DFT results

r2SCAN with spin-orbit coupling run on orthorhombic CsLi₄AlAs₂S in Ibam, no. 72 finished: spin splitting at the valence edge in r2SCAN = 0.000 meV, linear coefficient of the valence edge's spin splitting in r2SCAN = 0.00 eV Å, share of Rashba's pattern in the valence edge's spins in r2SCAN = 0.00 %, spin splitting at the conduction edge in r2SCAN = 0.000 meV, linear coefficient of the conduction edge's spin splitting in r2SCAN = 0.00 eV Å
r2SCAN with spin-orbit coupling run on trigonal BiAlTeO₆ in P312, no. 149 finished: spin splitting at the valence edge in r2SCAN = 2 meV, spin splitting at the conduction edge in r2SCAN = 819 meV, valley splitting of the valence edge in r2SCAN = 2 meV
r2SCAN with spin-orbit coupling run on orthorhombic Zn₅S₃F₄ in C222₁, no. 20 finished: spin splitting at the valence edge in r2SCAN = 0.000 meV, linear coefficient of the valence edge's spin splitting in r2SCAN = 0.03 eV Å, share of Rashba's pattern in the valence edge's spins in r2SCAN = 0.00 %, spin splitting at the conduction edge in r2SCAN = 0.000 meV, linear coefficient of the conduction edge's spin splitting in r2SCAN = 0.00 eV Å
r2SCAN with spin-orbit coupling run on monoclinic HgF₂·H₂O in P2₁/c, no. 14 finished: spin splitting at the valence edge in r2SCAN = 0.000 meV, linear coefficient of the valence edge's spin splitting in r2SCAN = 0.00 eV Å, share of Rashba's pattern in the valence edge's spins in r2SCAN = 0.00 %, spin splitting at the conduction edge in r2SCAN = 0.000 meV, linear coefficient of the conduction edge's spin splitting in r2SCAN = 0.00 eV Å
r2SCAN with spin-orbit coupling run on Ra3SiO5 in I4/mcm finished: spin splitting at the valence edge in r2SCAN = 0.000 meV, Rashba coefficient of the valence edge in r2SCAN = 0.00 eV Å, spin splitting at the conduction edge in r2SCAN = 0.000 meV, Rashba coefficient of the conduction edge in r2SCAN = 0.00 eV Å, valley splitting of the valence edge in r2SCAN = 0.000 meV
r2SCAN with spin-orbit coupling run on monoclinic Cu₁₆Cd₇PdSi₈Te₈S₂₄ in Cm, no. 8 finished: spin splitting at the valence edge in r2SCAN = 7 meV, spin splitting at the conduction edge in r2SCAN = 0.000 meV, linear coefficient of the conduction edge's spin splitting in r2SCAN = 0.10 eV Å, share of Rashba's pattern in the conduction edge's spins in r2SCAN = 16 %, share of the conduction edge's spins on one axis in r2SCAN = 75 %